DFT results

Ga₂Pt₄CaSr₃ [C2] by BEEF-vdW => volume 24.1 Å³ per atom
NaHSeO₄ (sodium hydrogen selenate) [I4̄] by r2SCAN meta-GGA => hole mass (harmonic mean over directions) 2.711 m_e
GaAl2Bi3 [Pmn21] by PET-OMat-S (machine-learned potential) => shear modulus (Hill average) 20.69 GPa, Young's modulus (Hill average) 52.32 GPa, Poisson's ratio (Hill average) 0.264, longitudinal speed of sound in a polycrystal 3.237 km/s, transverse speed of sound in a polycrystal 1.832 km/s, elastic Debye temperature 187.8 K
Pt₂CoMn₉ [P3̄m1] by DFT (PBEsol) (remark: not the ground state) => volume 11.2 Å³ per atom
ZnLiSbO₄ [I4̄] by PBEsol+U (remark: doubtful) => hole mass (harmonic mean over directions) 4.621 m_e
RhMo₂Ta₃ [P4/mmm] by DFT (PBEsol) => resistivity at 300 K 24.8 μΩ cm
Nb₂Te [P4/nmm] by HSE06+D3(BJ) (remark: without LO-TO splitting) => highest zone-center phonon frequency 260 cm⁻¹
Al₂CuCo [P4/mmm], in the TiCuAl₂ lattice by DFT-LDA => density of states within about 0.2 eV of the Fermi level 0.702 states/eV per atom, mean Fermi velocity 4.054 10⁵ m/s, largest spin moment on one atom 0.000 μB
VBaF₆ [R3̄m] by HSE06 hybrid DFT => volume 14.3 Å³ per atom
BiPtTe [Pmn2₁] by vdW-DF-cx => formation energy -0.21 eV per atom
NTe₂O [P1̄] by TASK => density of states within about 0.4 eV of the Fermi level 0.200 states/eV per atom
BaMg2P2 [Fddd] by PBEsol+D3(BJ) => calculated smallest direct gap 0.882 eV
Hf₃N₄ (hafnium(IV) nitride) [R3̄m] by RPA@r2SCAN => formation energy -1.65 eV per atom
Ba₂NaKBr₆ [R3], (0001)-plane biaxial strain: +1.5% by PET-OMat-S (machine-learned potential) => energy relative to the unstrained cell 1.213 meV/atom, mean in-plane stress, positive in tension 0.306 GPa
hexagonal tungsten mononitride [P6̄m2] by HSE12s => calculated band gap 0.00 eV
Ag₂BaSi₂ [I4/mmm], (110)-plane biaxial strain: +2% by PET-OMat-S (machine-learned potential) => volume 22.6 Å³ per atom